DFT results

Formula & Space group & Case & Functional & Remark & Result \\
\hline
As1 Hg1 S3 Tl1 & Cmce, orthorhombic & electron carriers & r2SCAN + SOC & - & Seebeck coefficient at 900 K (doping 1e+21 per cm³) -108 μV/K \\
Bi4Se5S & C2/m & holes & r2SCAN + SOC & The undoped crystal's own electrons and holes change the coefficient by 10 μV/K or more up to 10²⁰ per cm³ at 300 K, up to 10²¹ at 600 K and up to 10²¹ at 900 K, and the second set's often at heavier doping and lower temperature too. Those values, of which some even have their sign reversed, hang on the overlap, and on giving electrons and holes the same relaxation time. r2SCAN can close a real gap. HSE06 gives these bands a gap of 0.07 eV & Seebeck coefficient at 900 K (doping 1e+20 per cm³) -45 μV/K \\
YNb3S6 & P63/mcm & electrons & HSE06 + SOC & - & Seebeck coefficient at 900 K (doping 1e+21 per cm³) -90 μV/K \\
Sb2 Se1 Te2 & R3m, rhombohedral & hole carriers & HSE06 + SOC & - & Seebeck coefficient at 900 K (doping 1e+18 per cm³) 38 μV/K \\
InS & P63/mmc & holes & r2SCAN + SOC & - & Seebeck coefficient at 900 K (doping 1e+21 per cm³) 75 μV/K \\
tetradymite-type Bi₂TeSe₂ & - & hole carriers & HSE06 + SOC & - & Seebeck coefficient at 900 K (doping 1e+18 per cm³) -42 μV/K; Seebeck coefficient at 900 K (doping 1e+19 per cm³) 43 μV/K \\
Bi2 Mg1 Sr2 & Cmc2₁, orthorhombic & hole carriers & r2SCAN + SOC & The undoped crystal's own electrons and holes change the coefficient by 10 μV/K or more up to 10¹⁸ per cm³ at 600 K and up to 10¹⁹ at 900 K, and the second set's often at heavier doping and lower temperature too. Those values hang on the gap, and on giving electrons and holes the same relaxation time. r2SCAN usually makes a gap too narrow. HSE06 gives these bands a gap of 0.47 eV & Seebeck coefficient at 900 K (doping 1e+18 per cm³) 25 μV/K \\
Rh9 Si2 Sn3 Y3 & P-62m, hexagonal & hole carriers & r2SCAN + SOC & The undoped crystal's own electrons and holes change the coefficient by 10 μV/K or more up to 10²¹ per cm³ at 300 K, up to 10²¹ at 600 K and up to 10²¹ at 900 K, and the second set's often at heavier doping and lower temperature too. Those values, of which some even have their sign reversed, hang on the overlap, and on giving electrons and holes the same relaxation time. HSE06 gives these bands no gap & Seebeck coefficient at 900 K (doping 1e+21 per cm³) 7 μV/K \\
LaTe₃ (lanthanum tritelluride) & Cmcm, orthorhombic & electron carriers & r2SCAN + SOC & The undoped crystal's own electrons and holes change the coefficient by 10 μV/K or more up to 10²¹ per cm³ at 300 K, up to 10²¹ at 600 K and up to 10²¹ at 900 K, and the second set's often at heavier doping and lower temperature too. Those values hang on the overlap, and on giving electrons and holes the same relaxation time. r2SCAN can close a real gap. HSE06 gives these bands no gap & Seebeck coefficient at 900 K (doping 1e+18 per cm³) -6 μV/K; Seebeck coefficient at 900 K (doping 1e+19 per cm³) -6 μV/K; Seebeck coefficient at 900 K (doping 1e+20 per cm³) -5 μV/K \\
Ga1 In1 O5 Zn2 & P6₃/mmc, hexagonal & hole carriers & HSE06 + SOC & - & Seebeck coefficient at 900 K (doping 1e+18 per cm³) 877 μV/K; Seebeck coefficient at 900 K (doping 1e+19 per cm³) 679 μV/K; Seebeck coefficient at 900 K (doping 1e+20 per cm³) 480 μV/K; Seebeck coefficient at 900 K (doping 1e+21 per cm³) 284 μV/K \\
Ge5Te4Se & C2/m & electrons & HSE06 + SOC & - & Seebeck coefficient at 900 K (doping 1e+18 per cm³) 65 μV/K; Seebeck coefficient at 900 K (doping 1e+19 per cm³) -148 μV/K \\
10H-SiC & P3m1 & electrons & HSE06 + SOC & - & Seebeck coefficient at 900 K (doping 1e+18 per cm³) -642 μV/K; Seebeck coefficient at 900 K (doping 1e+19 per cm³) -444 μV/K; Seebeck coefficient at 900 K (doping 1e+20 per cm³) -250 μV/K; Seebeck coefficient at 900 K (doping 1e+21 per cm³) -84 μV/K \\
Ba3 O1 Si1 & Imma, orthorhombic & hole carriers & HSE06 + SOC & - & Seebeck coefficient at 900 K (doping 1e+18 per cm³) 22 μV/K; Seebeck coefficient at 900 K (doping 1e+19 per cm³) 219 μV/K; Seebeck coefficient at 900 K (doping 1e+20 per cm³) 230 μV/K; Seebeck coefficient at 900 K (doping 1e+21 per cm³) 122 μV/K \\
TlScMo2O8 & P-3m1 & holes & HSE06 + SOC & - & Seebeck coefficient at 900 K (doping 1e+18 per cm³) 776 μV/K; Seebeck coefficient at 900 K (doping 1e+19 per cm³) 578 μV/K; Seebeck coefficient at 900 K (doping 1e+20 per cm³) 380 μV/K; Seebeck coefficient at 900 K (doping 1e+21 per cm³) 182 μV/K \\
Au1 Sc1 Sn1 Te3 & P2₁/m, monoclinic & electron carriers & r2SCAN + SOC & The undoped crystal's own electrons and holes change the coefficient by 10 μV/K or more up to 10¹⁸ per cm³ at 300 K, up to 10¹⁹ at 600 K and up to 10²⁰ at 900 K, and the second set's often at heavier doping and lower temperature too. Those values, of which some even have their sign reversed, hang on the gap, and on giving electrons and holes the same relaxation time. r2SCAN usually makes a gap too narrow & Seebeck coefficient at 900 K (doping 1e+19 per cm³) 0 μV/K \\
Si(CN₂)₂ (silicon dicarbodiimide) & Pn-3m, cubic & electron carriers & HSE06 + SOC & - & Seebeck coefficient at 900 K (doping 1e+18 per cm³) -807 μV/K; Seebeck coefficient at 900 K (doping 1e+19 per cm³) -609 μV/K; Seebeck coefficient at 900 K (doping 1e+20 per cm³) -410 μV/K; Seebeck coefficient at 900 K (doping 1e+21 per cm³) -214 μV/K \\
As1 Bi3 Se3 & P2₁/m, monoclinic & hole carriers & HSE06 + SOC & - & Seebeck coefficient at 900 K (doping 1e+18 per cm³) -41 μV/K; Seebeck coefficient at 900 K (doping 1e+19 per cm³) -12 μV/K \\
orthorhombic vanadium pentoxide & Pmmn, orthorhombic & hole carriers & HSE06 + SOC & - & Seebeck coefficient at 900 K (doping 1e+19 per cm³) 642 μV/K; Seebeck coefficient at 900 K (doping 1e+20 per cm³) 444 μV/K; Seebeck coefficient at 900 K (doping 1e+21 per cm³) 252 μV/K \\
As1 Bi1 Se2 Te1 & R3m, rhombohedral & hole carriers & HSE06 + SOC & - & Seebeck coefficient at 900 K (doping 1e+18 per cm³) -34 μV/K \\
B₂S₃ (boron sulfide) & P2₁/c, monoclinic & hole carriers & r2SCAN + SOC & - & Seebeck coefficient at 900 K (doping 1e+18 per cm³) 738 μV/K; Seebeck coefficient at 900 K (doping 1e+19 per cm³) 539 μV/K; Seebeck coefficient at 900 K (doping 1e+20 per cm³) 344 μV/K; Seebeck coefficient at 900 K (doping 1e+21 per cm³) 170 μV/K \\
Si1 Sr1 Zn1 & P6₃/mmc, hexagonal & electron carriers & HSE06 + SOC & - & Seebeck coefficient at 900 K (doping 1e+18 per cm³) 1 μV/K; Seebeck coefficient at 900 K (doping 1e+19 per cm³) 0 μV/K \\
Au1 La1 Sb2 & P4/nmm, tetragonal & hole carriers & HSE06 + SOC & - & Seebeck coefficient at 900 K (doping 1e+18 per cm³) -25 μV/K; Seebeck coefficient at 900 K (doping 1e+19 per cm³) -25 μV/K; Seebeck coefficient at 900 K (doping 1e+20 per cm³) -26 μV/K \\
ordered CuIn₀.₅Ga₀.₅Se₂ & I-42m, tetragonal & hole carriers & HSE06 + SOC & - & Seebeck coefficient at 900 K (doping 1e+18 per cm³) 490 μV/K; Seebeck coefficient at 900 K (doping 1e+19 per cm³) 487 μV/K; Seebeck coefficient at 900 K (doping 1e+20 per cm³) 299 μV/K; Seebeck coefficient at 900 K (doping 1e+21 per cm³) 142 μV/K \\
Ba1 Bi2 Ca1 Mg1 & Cmc2₁, orthorhombic & hole carriers & r2SCAN + SOC & The undoped crystal's own electrons and holes change the coefficient by 10 μV/K or more up to 10¹⁸ per cm³ at 300 K, up to 10¹⁹ at 600 K and up to 10²⁰ at 900 K, and the second set's often at heavier doping and lower temperature too. Those values, of which some even have their sign reversed, hang on the gap, and on giving electrons and holes the same relaxation time. r2SCAN usually makes a gap too narrow. HSE06 gives these bands a gap of 0.11 eV & Seebeck coefficient at 900 K (doping 1e+18 per cm³) -6 μV/K \\
Ba1 Ca1 F7 Ga1 & P2/c, monoclinic & hole carriers & r2SCAN + SOC & The holes are so heavy that they may hop rather than move in bands, which the calculation assumes & Seebeck coefficient at 900 K (doping 1e+18 per cm³) 835 μV/K; Seebeck coefficient at 900 K (doping 1e+19 per cm³) 636 μV/K; Seebeck coefficient at 900 K (doping 1e+20 per cm³) 438 μV/K; Seebeck coefficient at 900 K (doping 1e+21 per cm³) 245 μV/K \\
Fe1 S6 Ta2 & Cm, monoclinic & hole carriers & HSE06 + SOC & - & Seebeck coefficient at 900 K (doping 1e+18 per cm³) 765 μV/K; Seebeck coefficient at 900 K (doping 1e+19 per cm³) 567 μV/K; Seebeck coefficient at 900 K (doping 1e+20 per cm³) 370 μV/K; Seebeck coefficient at 900 K (doping 1e+21 per cm³) 185 μV/K \\
Cu1 O1 P1 Th1 & P4/nmm, tetragonal & electron carriers & r2SCAN + SOC & The undoped crystal's own electrons and holes change the coefficient by 10 μV/K or more up to 10²⁰ per cm³ at 300 K, up to 10²⁰ at 600 K and up to 10²⁰ at 900 K, and the second set's often at heavier doping and lower temperature too. Those values, of which some even have their sign reversed, hang on the overlap, and on giving electrons and holes the same relaxation time. r2SCAN can close a real gap & Seebeck coefficient at 900 K (doping 1e+19 per cm³) -1 μV/K \\
ZnS & P3m1 & holes & r2SCAN + SOC & - & Seebeck coefficient at 900 K (doping 1e+18 per cm³) 729 μV/K; Seebeck coefficient at 900 K (doping 1e+19 per cm³) 531 μV/K; Seebeck coefficient at 900 K (doping 1e+20 per cm³) 335 μV/K; Seebeck coefficient at 900 K (doping 1e+21 per cm³) 154 μV/K \\
As1 In1 O3 & R3m, rhombohedral & hole carriers & HSE06 + SOC & - & Seebeck coefficient at 900 K (doping 1e+18 per cm³) 871 μV/K; Seebeck coefficient at 900 K (doping 1e+19 per cm³) 673 μV/K; Seebeck coefficient at 900 K (doping 1e+20 per cm³) 474 μV/K; Seebeck coefficient at 900 K (doping 1e+21 per cm³) 276 μV/K \\
Bi2 Ge2 Se5 & P-3m1, trigonal & hole carriers & HSE06 + SOC & - & Seebeck coefficient at 900 K (doping 1e+18 per cm³) 116 μV/K \\
La4 N4 O1 Sr1 & I4/m, tetragonal & hole carriers & HSE06 + SOC & - & Seebeck coefficient at 900 K (doping 1e+18 per cm³) 752 μV/K; Seebeck coefficient at 900 K (doping 1e+19 per cm³) 574 μV/K; Seebeck coefficient at 900 K (doping 1e+20 per cm³) 377 μV/K; Seebeck coefficient at 900 K (doping 1e+21 per cm³) 191 μV/K \\
HfTe5 & Cmcm & electrons & r2SCAN + SOC & The undoped crystal's own electrons and holes change the coefficient by 10 μV/K or more up to 10¹⁹ per cm³ at 300 K, up to 10²⁰ at 600 K and up to 10²⁰ at 900 K, and the second set's often at heavier doping and lower temperature too. Those values hang on the overlap, and on giving electrons and holes the same relaxation time. r2SCAN can close a real gap. HSE06 gives these bands a gap of 0.06 eV & Seebeck coefficient at 900 K (doping 1e+18 per cm³) -52 μV/K; Seebeck coefficient at 900 K (doping 1e+19 per cm³) -62 μV/K \\